First-principles data

| compound | space group | system | functional | remark | result |
|---|---|---|---|---|---|
| Co3Ni | P6_3/mmc | platinum dopant on a nickel site, substituted fraction x = 1/6 | MACE-MPA-0 (machine-learned potential) | - | substitution energy -0.15 eV |
| Sr2NiSi3 | Pmm2 | copper dopant on a nickel site, substituted fraction x = 1/4 | DFT (r2SCAN) | - | substitution energy 0.23 eV |
| La5PSe4 | I4/mmm | neutral P interstitial, 30-atom cell, from the pure elements | hybrid DFT (HSE06) | doubtful: it includes the strain energy of another functional's geometry | defect formation energy 1.03 eV |
| NaAlP2Se6 | C2 | - | vdW-DF3-opt2 | doubtful: it includes the strain energy of another functional's geometry | E_form -0.47 eV per atom |
| Ba2InO3Br(100) | P4/nmm | 8.5 Å thin film | hybrid DFT (HSE06) | - | CBM depth below vacuum 3.01 eV |
| Ge2SnSi2C3 | P1 | - | DFT (r2SCAN) | - | crystal density 5.097 g/cm^3; avg. NN distance r_NN 1.893 angstrom; lattice parameter along the a axis 5.941 angstrom; b 5.958 angstrom; c lattice constant 7.763 angstrom; average bond length from Si to its 2 closest atoms 1.928 angstrom |
| MgHg4STe4(100) | Imm2 | 9.1 Å thin film | mBEEF | - | CBM depth below vacuum 4.82 eV |
| TiNb4Ge3 | I4/mcm | (100) surface, 10.1 Å film | DFT (PBEsol) | - | γ_surf 2.61 J/m2 |
| Nb4Ru4C3N | I4mm | - | DFT (PBEsol) | - | DOS within ~0.4 eV of E_F 0.663 states/eV per atom; Hill-averaged shear modulus G_H 174.2 GPa; isotropic Young's modulus in the Voigt–Reuss–Hill (VRH) scheme 438.2 GPa; highest zone-center phonon frequency of the computed cell 720.5 cm⁻¹; polycrystalline Poisson's ratio ν (Hill average) 0.257; v_L (polycrystal) 7.473 km s⁻¹ |
| Sr2HgAsSb(110) | Cmc2_1 | 8.8 Å thin film | BLYP+D3 | - | valence band maximum below the vacuum level 2.16 eV |
| PtSbSe(010) | Pmn2_1 | 5.2 Å thin film | DFT (r2SCAN) | - | γ_surf 1.29 J/m2 |
| La2GeI2 | P-3m1 | - | r2SCAN+rVV10 | - | electron band mass 0.36 m_e |
| titanite-type CaGe2O5 | C2/c | barium dopant on a calcium site, substituted fraction x = 1/4 | hybrid DFT (HSE06) | - | computed width of the largest electronic gap close to E_F 4.340 eV; computed HOMO-LUMO energy gap ΔE_HL 4.340 eV |
| Cs2CuAs | Cmcm | - | DFT (PBEsol) | - | transverse sound velocity v_t of the polycrystalline aggregate 1.075 km s⁻¹; Debye temperature from elastic constants 111.9 K |
| Ni2Nb4S8Te3Se | P1 | - | DFT (r2SCAN) | doubtful: it includes the strain energy of another functional's geometry | ΔE_mix vs. C2/m NiNb2S4Se2 and C2/m NiNb2S4Te2 -0.178 meV per atom |
| Nb6Si5 | C2/c | neutral silicon vacancy (next to 8 Nb and 2 Si), 44-atom simulation cell, Si-rich chemical potentials | hybrid DFT (HSE06) | doubtful: it includes the strain energy of another functional's geometry | defect formation energy 2.97 eV |